At the r2SCAN with semicore states level, an O atom (bonded to 1 Ga and 3 Zn at 1.84 to 2.09 Å) (the higher in coupling of 2 such) in gallium zinc oxide (amorphous, 1 Ga per 2 Zn) (defect-free, melt-quenched sample 3) (remark: such values missed their lab check; a learned potential made the glass) shows a C_Q (e²qQ/h) of ¹⁷O of 3.09 MHz.

At the HSE06//r2SCAN+rVV10 level, reconstructed hydroxylated hexagonal La2O3(0001) with OH groups after adsorption of 5.0 HCl/nm² (periodic surface cell, 1.20 nm² in area) (remark: a rebuilt layer, which a real surface needn't reach) shows a vacuum-level shift ΔE_vac from the unmodified surface, with the slab-interior potential as reference of 0.87 eV.

According to RPBE//rev-vdW-DF2, the reaction Ru(acac)2(CO)2* + O* → Ru(acac)(CO)2* + CH3C(O)2CHC(CH3)O* on Ru(10-15) precovered with 5.9 O per nm² (1.69 nm² cell, acac: acetylacetonate) (remark: the layer rearranges into a higher form than its reference, and a lower one may exist; the barrier may be too high, as the path starts above the reactants' lowest state; the saddle has no imaginary mode on a rigid slab; the search may have missed a lower arrangement of the layer; DFT didn't follow the whole path) has a ΔE‡ from the separately adsorbed reactants of 2.72 eV.

According to r2SCAN+rVV10//rev-vdW-DF2, H2O on the methylcyclopentadienyl-modified Rh(211) slab (initial MeCp surface density 1.7 per nm²) (slab area 1.78 × 10⁻¹⁴ cm² per cell) (remark: the same calculation in rev-vdW-DF2 missed its lab check on clean surfaces; the layer rearranges into a lower form than its reference; the slab's lower magnetic state isn't used) has an Ead (negative = bound) of -0.67 eV.

At the RPBE//rev-vdW-DF2 level, the reaction CH3CH2CH* → CH3CH2C* + H* on Al/Cu-terminated η2-CuAl(001) (axes b < c < a) shows a forward barrier Ea,fwd, referenced to the adsorbed reactant of 1.77 eV.

According to r2SCAN-D4//ωB97X-D3(BJ), the gas-phase dissociation Y(OH)(OiPr)2 → Y(OH)(OiPr) + OiPr (remark: not checked against measurements) has a bond strength (BDE, 0 K) of 4.60 eV.

At the HISS level, an antimony-on-yttrium substitution in cubic yttria (6-fold O-coordinated Y site, mean distance 2.28 Å, total magnetic moment 1 μB for q = +1 and 0 μB for q = 0) (remark: one charge is never the lowest (negative U); such values missed their lab check) shows a vertical emission energy for radiative capture of an electron by the defect in charge state +1 of 1.62 eV and a Franck-Condon photoionization energy for electron release from charge 0 of 4.74 eV.

At the rev-vdW-DF2 level, the reaction RhCl(CO)* → RhCl* + CO* on Si-terminated MnP-type RhSi(011) (axes b < a < c) precovered with 3.8 Cl per nm² (slab area 1.58 × 10⁻¹⁴ cm² per cell) (remark: this method missed its lab check on clean surfaces' barriers; the barrier may be too high, as the path starts above the reactants' lowest state; the saddle has no imaginary mode on a rigid slab) shows a forward barrier Ea,fwd, referenced to the adsorbed reactant of 1.06 eV and a reverse activation barrier from the separately adsorbed products of 0.78 eV.

According to r2SCAN+rVV10, Nb on Mo's site beside F on S's site in free-standing monolayer 2H-MoS2 (remark: not checked against measurements) has a binding energy of the complex (positive means attraction) for neutral pair from neutral constituents of 1.64 eV.

At the harmonic transition-state theory on RPBE//rev-vdW-DF2 level, the reaction SiH3CH3* → CH3* + SiH3* on Co/Si-terminated CoSi(100) precovered with 3.2 Me-amd per nm² (1.56 nm² cell, Me-amd: N,N'-dimethylacetamidinate) (remark: the layer has a lower arrangement that the search missed) shows a log10 kb (s⁻¹ per site, unit coverages) at 300 °C of 1.3 and a log10 of the reactive sticking coefficient at 300 °C, neglecting site blocking by the layer of -25.9.

At the ωB97M-V/SMD//B3LYP-D4 level, the first transition state (TS1) for aqueous Sc-O scission in the Sc2O3 model cluster Sc(OH)2(H2O)-OSc(OH)2(H2O) by HF in the presence of H3O⁺ (3 further explicit waters, etchant at 1 mol/L, its parts already together, a path on which the metal first binds the new group; at this point: Sc-F forms) shows a forming-bond Sc–F Wiberg index of 0.07.

At the HSE06 hybrid DFT level, a pair made of a vanadium-on-silicon substitution and a scandium-on-silicon substitution in 4H-silicon carbide (P63mc) (4H polytype, charge -1, spin 1/2, on the quasi-cubic site of Si and the quasi-cubic site of Si, about C1 symmetry, nucleus: Si with 4 C at 1.82 to 1.89 Å, 3.14 Å from the atom with the most spin) (remark: the isotropic part lacks core polarization) shows a ²⁹Si isotropic hf coupling (Axx + Ayy + Azz)/3 of -29.4 MHz and a ²⁹Si anisotropic HFCC A_aniso (A∥ = A_iso + 2A_aniso) of -2.03 MHz.

According to RPBE//r2SCAN+rVV10, the reaction AlCl3 → AlCl2* + Cl* (dissociative adsorption) on clean Si(100) with a buckled-dimer p(2×2) reconstruction (simulation box cross-sectional area: 1.18 nm2) (remark: not checked against measurements) has a ΔE_ads of the pre-reaction complex (negative when bound) of -1.37 eV, a product energy relative to the isolated reactants of -1.18 eV and a ΔE_rxn relative to the separated reactants, best site found of -1.37 eV.

At the r2SCAN meta-GGA level, a Zn atom (bonded to 4 O; 1.99 Å from the defect) at an O vacancy (charge 0; the missing O was bonded to 1 Ga and 3 Zn; nearest metals Zn at 1.5 Å, Ga at 1.6 Å, Zn at 2.0 Å, Zn at 2.7 Å and Zn at 3.5 Å) in amorphous indium gallium zinc oxide with an atomic ratio of In:Ga:Zn = 1:3:6 (remark: not checked against measurements; a learned potential made the glass; with the core hole its sign may differ) shows an initial-state Zn 1s binding energy relative to the average for zinc in the defect-free film of 0.71 eV and a Zn 1s BE shift (initial state only, same atom, defective minus pristine) of 0.33 eV.

According to r2SCAN ΔSCF on r2SCAN+rVV10 geometries, a surface Al atom (bonded to 4 O, and to N of the adsorbate; 1.8 Å below the adsorbate-free surface's top heavy atom) beside intact adsorbed Hf(NEtMe)4 on amorphous Al2O3 with 7.2 OH per nm² (coverage 0.45 per nm²) (remark: its lab check passed, but had no case like this; one small patch, and a learned potential made the glass; the surface is metastable, as it has a lower form; its calibration, in a metal, may not carry over; at best metastable, as a reacted form is lower) has an Al 2p3/2 BE (vs. E_vac of the adsorbate-free surface, one-point calibration to experiment) of 79.42 eV.

According to HSE06 on r2SCAN geometries, GaAlAs2:Zn (P-4m2, 12.5% of Ga sites, [Zn] = 1.4×10²¹ cm⁻³) (neutral dopants arranged periodically in an ordered alloy, fixed undoped r2SCAN cell, without spin-orbit interaction) (remark: not checked against measurements) has an Ω_cell × rms hole–dopant matrix element Mkk′ for k and k′ 0.78 Å⁻¹ apart at 0.23 eV from the band edge of 61 eV Å³.

At the DD-PBE0 on HSE06 geometries level, a pair made of a hafnium-on-silicon substitution and a carbon-on-silicon substitution in β-silicon nitride (charge -1, spin 1/2, about Cs symmetry, nucleus: N with 1 C at 1.38 Å, 1 Si at 1.69 Å and 1 Hf at 2.03 Å, 1.38 Å from the atom with the most spin) shows an a_iso(¹⁴N) of -5.44 MHz, a dipolar hyperfine coupling T of ¹⁴N (A∥ = A_iso + 2T) of 1.66 MHz, a ¹⁴N quadrupole coupling constant e²qQ/h of 3.21 MHz and a net spin within the atom's Voronoi cell of 0.025 electrons.

At the PBE0-D3(BJ)/SMD//B3LYP-D4 level, the aqueous reaction of the OH⁻ ion with GeF3–OSi(OH)3 (a molecular model of germanium silicate) to cleave the Ge–O linkage (3 additional explicit water molecules, 1 M etchant, associative mechanism) (remark: this method missed its lab check; the change with temperature is unreliable) shows a log10(k_Eyring/s⁻¹) per bond at 80 °C with 1 mol/L etchant of 6.7.

According to r2SCAN+rVV10, a single W adatom at a B step (with a triangular microfacet) of Ag(111) (remark: this method missed its lab check on barriers; the adatom is metastable, as it's lower once it enters or rearranges the surface; it may sink or react before it hops; a lower route may have been missed) has an activation energy for adatom hopping along the foot of the step of 0.337 eV.

At the r2SCAN + one-dimensional multiphonon theory with HSE06 coupling level, Ir on Ga's site in zinc-blende GaAs (F-43m) (net spin 1 μB at charge +1 and 2 μB at charge 0) (remark: the spin is unsure; from an extrapolated curve; other routes probably dominate; such values missed their lab check badly, and real capture can be far faster) shows a direct MPE electron capture cross section at 300 K (initial charge +1) of 1e-22 cm² and a hole-capture cross section of the 0 charge state at 300 K, direct multiphonon process of 3e-17 cm².

At the HSE06 hybrid DFT level, interstitial Mn in GaAl7N8 (Cm) (an ordered alloy) (remark: a lower state may be missing; a charge may not be stable; this method missed its lab check) shows a q_max (stable charge states) of 4 e and a lowest value of q among the stable charge states of -2 e.

According to PBE0-D3(BJ)//ωB97X-D3(BJ), the gas-phase reaction BI2CH3 + HI → BI3 + CH4 has a ΔHr(T = 298 K) of -40.2 kJ mol⁻¹.

According to r2SCAN+rVV10, layered hexagonal phase of AlN containing zinc at 16.7% and hafnium at 16.7% of the cation sites, constrained to stay flat (εxx = εyy = +3% referred to the wurtzite phase's (0001) plane, one SQS realization, Al32Zn8Hf8N48) has an effective coordination number of Al of 3.9, a mean bond distance of Al to its bonded neighbours of 1.909 angstrom, an effective coordination number of Zn of 4.0, a mean bond distance of Zn to its bonded neighbours of 2.025 angstrom, an effective coordination number of Hf of 4.5 and a mean bond distance of Hf to its bonded neighbours of 2.063 angstrom.

According to harmonic transition-state theory on RPBE//rev-vdW-DF2, the reaction SiHCl3* → SiCl3* + H* on Si-terminated tetragonal MoSi2(112) precovered with 2.4 (CH3)3CN per nm² (1.65 nm² cell) (remark: the barrier may be too low, as DFT didn't follow the whole path; may be too fast, as any rise to the separated fragments isn't counted; the reactant is unbound in this method, so this means little) has a log10(k1/s⁻¹), forward step, T = 200 °C of 2.9, a log10(k1/s⁻¹), forward step, T = 300 °C of 4.7 and a log10(k1/s⁻¹), forward step, T = 400 °C of 5.9.

At the HISS level, F_O in amorphous In-Ga-Zn-O (In:Ga:Zn = 1:1:2) (O site, originally CN = 3 with r(O–Ga) = 1.80, 1.88 Å and r(O–Zn) = 1.96 Å) (remark: a learned potential made the glass; not checked against measurements; one site in one model) shows a Fermi level, counted upwards from the conduction band minimum, at which the ion takes two electrons and parts into a neutral O vacancy and a distant ion (charge +1) of -0.02 eV.

At the HSE06 hybrid DFT level, Os on Si's site in alpha-quartz SiO2 (P3221) (charge -1, spin 3/2, about C2 symmetry, nucleus: O with 1 Si at 1.60 Å and 1 Os at 1.94 Å, 1.94 Å from the atom with the most spin, mean of 2 alike) (remark: the sign means little, as η is near 1) shows a nuclear quadrupole coupling constant of ¹⁷O of -3.90 MHz and an EFG asymmetry parameter η of 0.98.

According to ωB97M-V//r2SCAN+rVV10, the reaction Ga(acac)3* → Ga vacancy + Ga(acac)3(g) at a top Ga atom (originally bonded to 6 F) on GaF3(01-12) at its sixfold site (2.01 nm² cell) (remark: not checked against measurements; a state may be metastable) has an energy to desorb the etch product of 3.78 eV.

At the HSE06 on r2SCAN+rVV10 geometries level, ZrO2, tetragonal, S.G. P42/nmc, cation sites 6.25% La and 3.12% W (0 GPa, Zr29La2WO64 quasirandom supercell, single configuration) (remark: not checked against measurements) shows a computed band gap (counting any defect levels) of 4.48 eV.

At the r2SCAN with HSE06 band edges level, a niobium-on-aluminum substitution in zincblende aluminium phosphide shows a zero-phonon line energy E_ZPL for capture of an electron by the defect with charge +1 of 1.18 eV, a relaxation energy for electron capture in charge state +1 of 0.17 eV, an average phonon energy ⟨ħω⟩ for electron trapping at a defect of charge +1 of 46 meV, a HR factor S, lower limit (e⁻ capture, charge state +1) of 3.7, a classical barrier for electron capture by multiphonon emission at a center of charge +1 of 1.50 eV and a 300 K emission peak width (FWHM) for capture of a CBM electron by the +1 charge state of 0.25 eV.

At the RPBE//r2SCAN+rVV10 level, the reaction HF(g) → HF(surface, split or whole) on aminated monoclinic HfO2(001), with 3.8 bridging NH2 and 3.8 bridging OH per nm², after adsorbing 5.7 HF per nm² (1.05 nm² cell) (remark: not checked against measurements; a rebuilt layer, which a real surface needn't reach; the starting surface has a lower form) shows an average reaction energy from zero to this coverage of -1.40 eV and an interval-averaged reaction energy (coverage from 3.8/nm² to the current coverage) of -0.73 eV.

At the RPBE on rescaled r2SCAN geometries level, a free-standing 0.84 nm diameter [001] nanowire of ZrSi2 (Cmcm) (12 atoms per repeat, as Zr4Si8) shows a max. site magnetic moment of 0.33 Bohr magnetons, a min. on-site moment μ_min (negative if antiparallel to μ_max) of -0.04 Bohr magnetons and a sum of local magnetic moments per 12-atom cell of 0.25 Bohr magnetons.

According to rev-vdW-DF2, the reaction Cu(P(CH3)3)(Cp)* → Cu(Cp)* + P(CH3)3* on Al-terminated θ-CuAl2(001) precovered with 3.3 (Cp) per nm² (slab area 1.83 × 10⁻¹⁴ cm² per cell) (remark: this method missed its lab check on clean surfaces' barriers; the barrier may be far too high, as the path may not begin at the reactant's lowest pose; the layer rearranges into a higher form than its reference, and a lower one may exist; the search may have missed a lower arrangement of the layer) has a forward barrier Ea,fwd, referenced to the adsorbed reactant of 1.30 eV and an apparent activation barrier, referenced to the gas-phase reactant of 0.59 eV.